DFT results

MgFeB4 (P6/mmm) was studied in GGA-PBE, where its average volume per atom equals 8.6 A^3/atom.
Within GGA-PBE, a silicon substitutional on phosphorus (next to 1 B) in Al3B2P2As3 (R3m) (site fraction 1/6) is found to have a substitution energy of 2.18 eV.